gas-phase oxidative addition Mo(CH2CHCH2)Cp(CO) + HCl → MoH(CH2CHCH2)CpCl(CO) by ωB97X-D3(BJ) (remark: a species has a lower, rearranged form; the path may end in a higher isomer of the product) → q(Mo) (Hirshfeld, product) 0.41 e
homogeneous gas reaction MoO2Br2 + H2S → MoO(OH)(SH)Br2 (addition route) by ωB97X-D3(BJ) → q(Mo) (Hirshfeld, product) 0.78 e
the gas-phase oxidative addition Mo(CH2CHCHCH2)2 + SiH4 → MoH(CH2CHCHCH2)2(SiH3) by ωB97X-D3(BJ) (remark: the bond is only partly broken in the product) → q(Mo) (Hirshfeld, product) 0.44 e